Computed values

- alpha-HGaO₂: optB86b-vdW calculated largest gap near E_F 3.672 eV, calculated HOMO-LUMO gap 3.672 eV [measured: HGaO2 (α, Pnma): optical gap = 5.27 eV (direct allowed transition, sol-gel dip-coated film on quartz, UV-VIS absorption)]
- Hf4SnGeSi2O16 (P-4m2), neutral Sn-on-Hf antisite (site 3 of 3), 24-atom cell: HSE06@PBE calculated largest gap near E_F 4.381 eV, calculated HOMO-LUMO gap 4.381 eV
- Al1 P1 Pt2 Ti2 (R3m), point defect Ir_Pt (next to 1 Al, 3 P and 4 Ti), 1 in 8: PBEsol (remark: doubtful: a missing or small moment may come from starting with too little spin, or none) calculated largest gap near E_F 0.580 eV
- C2 Si1 Ti1 (P3m1), neutral point defect V_Si (site 2 of 2), under -1.5% of biaxial strain in the (0001) plane (on the ordered crystal's own axes), 32-atom cell: PBE0 (remark: doubtful: the cell, or its vacuum, may be too small for this result) calculated largest gap near E_F 2.295 eV, calculated HOMO-LUMO gap 2.295 eV
- Hf1 O8 Zr3 (I-42m), neutral point defect V_Zr (8-fold site), 24-atom cell: LDA calculated largest gap near E_F 4.000 eV, calculated HOMO-LUMO gap 0.000 eV
- La1 Nb2 O8 Y1 (C2), neutral point defect V_O (site 3 of 4), 24-atom cell: PBEsol calculated largest gap near E_F 2.682 eV, calculated HOMO-LUMO gap 0.726 eV
- SnGe4Se2Te3 (Cm): r2SCAN calculated largest gap near E_F 0.383 eV, calculated HOMO-LUMO gap 0.383 eV
- Cd3Zn2S3Se2 (Cm), Bi substituting for S (next to 1 Cd and 3 Zn), 1 in 9: r2SCAN calculated largest gap near E_F 0.461 eV, calculated HOMO-LUMO gap 0.247 eV